Computed values

- Sc2GaAlN4 (space group P2/m, No. 10), +1% uniaxial strain along [100]: evGW@r2SCAN calculated band gap 2.7 eV
- Cd7Se4Te3 (space group R3m, No. 160): HISS calculated band gap 0.0 eV
- BaTiAs2O8 (space group C2/m, No. 12): r2SCAN calculated band gap 3.0 eV
- YNiSiN (space group P4/nmm, No. 129): PBEsol+DMFT calculated band gap 0.0 eV